| compound | symmetry | case | method | remark | result |
|---|---|---|---|---|---|
| clean monoclinic HfO2(001) | - | ordered monolayer of the carboxylic acid C7H6O2 (R-COOH → RCOO* + H*, R = phenyl, H* on a surface anion), packing density 3.79 molecules/nm², 2 per supercell | r2SCAN+rVV10 on rev-vdW-DF2 geometries | not checked against measurements; includes a rearrangement of the surface | ΔE_rxn per molecule (vs uncoated surface + gas, negative if favourable) -3.03 eV |
| Ru in place of one Si atom 4.5 Å below the Si-terminated IrSi(011) surface | - | axes b < a < c | rev-vdW-DF2 | a whole plane shifted sideways, so it may depend on the slab's size | z(Ru) − z(top atoms of clean surface) -4.46 angstrom; deviation of the ruthenium atom from the regular lattice position 0.52 angstrom; shortest Ru–Ir distance 2.45 angstrom; shortest Ru–Si distance 2.75 angstrom; Bader charge on Ru 0.26 e; largest shift in a host atom's position 0.61 angstrom |
| Lu/Nb co-doped tetragonal ZrO2 (P42/nmc) with 6.25% Lu and 6.25% Nb on the cation sites | - | σ = 0, single SQS configuration, Zr28Lu2Nb2O64 | r2SCAN+rVV10 | - | Lu effective coordination number 7.6; mean Lu bond length 2.275 angstrom; Zr effective coordination number 6.7; mean Zr bond length 2.153 angstrom; Nb effective coordination number 4.4; mean Nb bond length 1.930 angstrom |
| sinoite (Si2N2O) | - | N on the O site (N_O), minimum-energy configuration at every charge state | r2SCAN | not checked against measurements | lowest principal value of the force dipole tensor at defect charge q = -1, Fermi level at the top of the valence band (positive when it dilates the crystal) 1.2 eV; P2 (principal elastic dipole components ordered P1 ≤ P2 ≤ P3, positive = expansive), q = -1, EF = E_VBM 3.0 eV; largest principal elastic dipole component, q = -1, Fermi level referenced to and set at the VBM (positive sign for lattice dilation) 10.0 eV |
| reaction Ru(EtCp)2* + H* → Ru(EtCp)* + EtCpH* on Ru/Si-terminated CsCl-type RuSi(110) | - | EtCpH: 1-ethylcyclopentadiene | optB88-vdW//rev-vdW-DF2 | this method puts whole depositions too far uphill | reaction energy for separately adsorbed reactants and products -0.94 eV |
| H interstitial in amorphous In-Ga-Zn-O (In:Ga:Zn = 3:2:1) | - | site average | HSE06 (relaxed in HSE06) + transition-state theory with r2SCAN prefactors | a learned potential made the glass; not checked against measurements | log10 proton hopping rate [s⁻¹], lowest-Ea jump to a neighboring O, charge +1, 100 °C 5.3; log10 proton hopping rate [s⁻¹], lowest-Ea jump to a neighboring O, charge +1, 250 °C 7.3; log10 proton hopping rate [s⁻¹], lowest-Ea jump to a neighboring O, charge +1, 400 °C 8.5 |
| Al-doped monoclinic ZrO2 (P21/c) with Al on 6.25% of cation sites and charge-compensating vacancies on 1.56% of O sites | - | on a (001) polar-phase template at -2% epitaxial strain, in its own energetically favored orientation, one Zr30Al2O63 quasirandom configuration | r2SCAN+rVV10 | - | mean Born dynamical charge of Al 3.38 e; mean Born dynamical charge of Zr 5.26 e; mean Born dynamical charge of O -2.61 e |
| clean (010) face of orthorhombic NiSi (Pnma, shortest axis b) | - | N atom (bonded to 2 C and Si; one of 2 alike) of intact adsorbed SiH(NMe2)3, adsorbed at a surface density of 0.89 × 10¹⁴ per cm² | r2SCAN+rVV10 | the thin slab distorts; the surface is metastable, as it has a lower form; at best metastable, as a reacted form is lower | bond distance R(N–C) 1.45 angstrom; bond distance R(N–Si) 1.72 angstrom; Δz above the uppermost heavy atom of the adsorbate-free surface 3.4 angstrom |
| zinc-blende AlP | F-43m, No. 216 | B atom occupying an Al lattice site (B_Al), neutral charge state, defect density 1×10²⁰ cm⁻³ | HSE06 (partly with r2SCAN force constants) + T-matrix and Boltzmann transport | the same calculation in r2SCAN missed its lab check | lattice thermal conductivity at 300 K with defect scattering from the mass difference only 90.8 W/mK; κL (300 K, defect IFC perturbation only) 74.0 W/mK |
| initially bare Cu(111), then modified (added H: 13.7 per nm²) | - | recoil ejection of Cu from the surface, kick along the outward normal to the Cu atom, which has 9 Cu-Cu and 3 Cu-H bonds to the surface and lies 0.79 Å below the highest atom, 0.66 nm² cell at 0 K, one trajectory after a recoil of 5.653 eV | r2SCAN molecular dynamics | - | E⊥(Cu) at t = 130.55 fs 0.55 eV; E⊥(Cu) at t = 174.55 fs 0.35 eV |
| Pca2_1 HfO2:(Gd,Ce) with 6.25% Gd and 3.12% Ce on the cation sublattice and 1.56% charge-compensating V_O on the O sublattice | - | σ = 0, single SQS configuration, Hf29Gd2CeO63 | r2SCAN | - | mean strain-clamped static permittivity, electronic plus ionic 22.6; static dielectric constant along the long a axis at fixed strain 19.9; static relative permittivity εr along the b axis at constant strain 24.0; εcc(0) at fixed strain, c being the polar axis 23.8 |
| gaseous TiCl3(OtBu) | - | name: (tert-butoxo)trichlorotitanium | B2GP-PLYP-D3(BJ)//ωB97X-D3(BJ) | not checked against measurements | vertical IP 10.96 eV; vertical electron affinity 1.19 eV; adiabatic electron affinity 1.92 eV; anion VDE 2.45 eV |
| anatase TiO2 with 1 Al for Ti and 1 Sb for Ti in 16 formula units | - | lowest arrangement found, stress-free, space group Pmm2, the ideal anatase cell's axes a ≤ b, single domain at 0 K and fixed strain | PBEsol | the same calculation in r2SCAN+rVV10 missed its lab check | orientationally averaged static dielectric constant 41.3; εs along a 48.3; static εr along b 51.6; static dielectric constant along c 24.1 |
| gas-phase silylation Ir(acac)(cod) + SiH4 → Ir(SiH3)(cod) + Hacac | - | Hacac: acetylacetone (enol), acac: acetylacetonate, cod: 1,5-cyclooctadiene | r2SCAN-D4//ωB97X-D3(BJ) | not checked against measurements | TS enthalpy at 298 K relative to separated reactants (singlet pathway, step 2 of 2) 53.9 kJ mol⁻¹ |
| undercoordinated C site (three Si neighbors, one dangling bond) to which H has been added near the boundary between SiO2 and the polar planes of 4H-SiC (model 2) | - | at a depth of 1.0 Å in 4H-SiC, measured from interface 2 between its C face (000-1) and SiO2 | HSE06 | one site in one model; a lower structure may be missing; this method missed its lab check | energy gain on capture of a free H atom (positive if bound) without change of the charge state 0 4.37 eV; energy required to remove the bound H as a free atom when the Fermi level lies at the 4H-SiC valence band maximum (VBM) 4.37 eV; hydrogen binding energy referenced to the isolated atom (Fermi energy at the center of the 4H-SiC bandgap, positive if favorable) 4.37 eV; H binding energy Eb (free-atom reference, positive if bound, EF at the 4H-SiC CBM) 2.82 eV |
| gaseous GeCl3(OSiMe3) | - | name: trichloro(trimethylsiloxy)germane | ωB97X-D3(BJ) | - | largest Cl–Ge–O bond angle 111 deg |